When the (100) face of CoTiSbO6 (Cmm2) (on: cation) is calculated with r2SCAN+U, the adsorption energy E_ads of H2O on a surface metal or metalloid cation is -1.17 eV, the adsorption energy E_ads of NH3 on a surface metal or metalloid cation is -1.21 eV and the adsorption energy difference (H2O minus NH3) at a metal or metalloid cation site is 0.04 eV.
When the (11-20) face of phenacite-type zinc germanate (on: cation) is calculated with DFT (r2SCAN) (remark: with the H2O split), the adsorption energy E_ads of H2O on a surface metal or metalloid cation is -2.83 eV.
We ran DFT (r2SCAN) on the (21-1) face of hafnium titanate (P2_1/c) (remark: with the H2O split) and found that its adsorption energy E_ads of H2O on a surface metal or metalloid cation is -1.34 eV and its adsorption energy difference (H2O minus NH3) at a metal or metalloid cation site is -0.06 eV.
When the (100) surface of Ga3RhO6 (C2/m) (on: cation) is calculated with DFT (r2SCAN), the adsorption energy E_ads of H2O on a surface metal or metalloid cation is -1.21 eV, the adsorption energy E_ads of NH3 on a surface metal or metalloid cation is -1.80 eV and the adsorption energy difference (H2O minus NH3) at a metal or metalloid cation site is 0.59 eV.